Calculated properties

AM05 predicts that InNi₃ [I4/mmm, #139] (remark: without LO-TO splitting) has a highest Γ-point phonon frequency of 261 cm-1.
LAK predicts that CN₂O₂Y₂ [P6₃/mmc, #194] (+2.25% strain along the [0001] axis, no transverse cell relaxation) has a theoretical direct gap E_g,dir of 4.230 eV.
PBEsol predicts that Cd₂Pb₄S₃Se₃ [C2/m, #12] (uniaxial strain ε = +0.75% along [010]) (remark: without LO-TO splitting) has a highest Γ-point phonon frequency of 209 cm-1.
HSE06 predicts that PbPt₄Si₃Ti₄ [I-42m, #121] has a theoretical direct gap E_g,dir of 1.474 eV.